Computed values

compound & symmetry & functional & result \\
\hline
PbAc$_2$Br$_8$ & C2/m, No. 12 & r²SCAN + spin-orbit coupling & spin splitting of the valence band 0.00 meV; coefficient α of the SOC-induced valence-band spin splitting 0.00 eV Å; SOC-induced conduction-band spin splitting 0.00 meV; conduction-band spin-splitting coefficient α 0.00 eV Å \\
C4H5O4NS & P-1 & r²SCAN + spin-orbit coupling & spin splitting of the valence band 0.00 meV; coefficient α of the SOC-induced valence-band spin splitting 0.00 eV Å; SOC-induced conduction-band spin splitting 0.00 meV; conduction-band spin-splitting coefficient α 0.00 eV Å \\
Ca$_2$ZnP$_2$ & P2$_1$/c, No. 14 & r²SCAN + spin-orbit coupling & spin splitting of the valence band 0.00 meV; coefficient α of the SOC-induced valence-band spin splitting 0.00 eV Å; SOC-induced conduction-band spin splitting 0.00 meV; conduction-band spin-splitting coefficient α 0.00 eV Å \\
LaYCu$_2$O$_2$Te$_2$ & P4mm, No. 99 & r²SCAN + spin-orbit coupling & spin splitting of the valence band 0.00 meV; SOC-induced conduction-band spin splitting 15 meV; conduction-band spin-splitting coefficient α 0.10 eV Å \\